Computed values

* rubidium tin trichloride (RbSnCl₃) (P2₁/m), (1 0 0) surface, film thickness 10.9 Å: HSE06 mean nearest-neighbour distance 2.660 angstrom, slab thickness between the outermost nuclei 9.552 angstrom, separation of the closest pair of atoms 2.474 angstrom